Simulation summary

## C2HgN2Te2 in P21/c, No. 14
HSE06+D3 results
theoretical VBM–CBM gap: 2.58 eV

## Ba2O4PbSr in P4/mmm, No. 123
evGW0@r2SCAN results
theoretical VBM–CBM gap: 2.17 eV